DFT results

1. Y2Se3S (P1): HSE density 4.844 g/cm³, mean distance to the nearest neighbour 2.644 Å, mean distance from S to its nearest neighbour 2.220 Å, mean distance from Se to its nearest neighbour 2.645 Å
2. Rb3KIn4Sb4H4 (R3m): HSE density 4.233 g/cm³, mean distance to the nearest neighbour 2.346 Å, lattice constant a 9.193 Å, lattice constant c 20.04 Å, mean distance from K to its 3 nearest neighbours 2.834 Å, mean distance from Rb to its 3 nearest neighbours 2.921 Å
3. YCd3 (Immm): GGA-PBEsol density 8.153 g/cm³, mean distance to the nearest neighbour 3.042 Å, mean distance from Y to its 8 nearest neighbours 3.043 Å
4. Hf4Cu4Ge2Si2Bi3Sb (Fmm2): r²SCAN density 10.41 g/cm³, mean distance to the nearest neighbour 2.719 Å, lattice constant a 7.664 Å, lattice constant b 7.666 Å, lattice constant c 20.83 Å, mean distance from Sb to its 8 nearest neighbours 2.805 Å
5. Cs2PbCl2IBr (Fmm2): HSE density 4.057 g/cm³, mean distance to the nearest neighbour 3.182 Å, mean distance from Br to its nearest neighbour 2.964 Å, mean distance from I to its nearest neighbour 3.269 Å
6. B1 Ga2 In1 P4 (Amm2): HSE density 4.189 g/cm³, mean distance to the nearest neighbour 2.197 Å, lattice constant a 3.771 Å, lattice constant b 7.629 Å, lattice constant c 10.72 Å, mean distance from Ga to its 4 nearest neighbours 2.366 Å
7. Ga1 In1 N3 Sc1 (Cc): HSE density 5.488 g/cm³, mean distance to the nearest neighbour 2.014 Å, lattice constant a 5.865 Å, lattice constant b 10.16 Å, lattice constant c 5.884 Å, β of the conventional cell 110.4 °
8. Ge1 Pb1 Si2 Y3 (P$\bar{1}$): r²SCAN density 6.207 g/cm³, mean distance to the nearest neighbour 2.680 Å, lattice constant a 5.884 Å, lattice constant b 7.557 Å, lattice constant c 8.388 Å, mean distance from Ge to its 9 nearest neighbours 3.058 Å
9. Fe3 Sn1 (P6$_{3}$/mmc): GGA-PBEsol density 9.001 g/cm³, mean distance to the nearest neighbour 2.498 Å, lattice constant a 5.355 Å, lattice constant c 4.253 Å, mean distance from Fe to its 12 nearest neighbours 2.641 Å [lab value: a = 5.458, c = 4.361 Å (Ni3Sn type (D0_19), X-ray diffraction)]
10. Cu1 Ge1 Ni1 Si1 Sr2 (Pmm2): r²SCAN density 4.569 g/cm³, mean distance to the nearest neighbour 2.635 Å, mean distance from Ni to its 4 nearest neighbours 2.372 Å, mean distance from Cu to its 4 nearest neighbours 2.372 Å
11. Br3 Cl1 Co4 Se4 (P1): r2SCAN+rVV10 density 5.645 g/cm³, mean distance to the nearest neighbour 2.360 Å, lattice constant a 6.737 Å, lattice constant b 6.819 Å, lattice constant c 6.874 Å, mean distance from Br to its 3 nearest neighbours 2.479 Å
12. Ag1 Co1 Cu2 In1 (Cmcm): GGA-PBEsol density 9.568 g/cm³, mean distance to the nearest neighbour 2.544 Å, lattice constant a 4.100 Å, lattice constant b 16.82 Å, lattice constant c 4.114 Å, mean distance from Ag to its 12 nearest neighbours 2.880 Å
13. Ga2 Ge2 Y5 (Cm): r²SCAN density 5.548 g/cm³, mean distance to the nearest neighbour 2.819 Å, lattice constant a 10.91 Å, lattice constant b 4.357 Å, lattice constant c 9.893 Å, β of the conventional cell 111.8 °
14. Fr2 Mg1 Se2 (Ibam): HSE density 5.319 g/cm³, mean distance to the nearest neighbour 3.057 Å, lattice constant a 7.787 Å, lattice constant b 14.70 Å, lattice constant c 6.856 Å, mean distance from Se to its 2 nearest neighbours 2.608 Å
15. Pb1 Se2 Sn3 Te2 (Imm2): r²SCAN density 6.580 g/cm³, mean distance to the nearest neighbour 2.959 Å, lattice constant a 6.250 Å, lattice constant b 6.270 Å, lattice constant c 12.57 Å, mean distance from Pb to its 6 nearest neighbours 3.166 Å
16. Al4 Au5 Fe2 Rh1 (I4/mmm): GGA-PBEsol density 12.17 g/cm³, mean distance to the nearest neighbour 2.661 Å, lattice constant a 4.258 Å, lattice constant c 19.68 Å, mean distance from Rh to its 8 nearest neighbours 2.662 Å, mean distance from Au to its 8 nearest neighbours 2.693 Å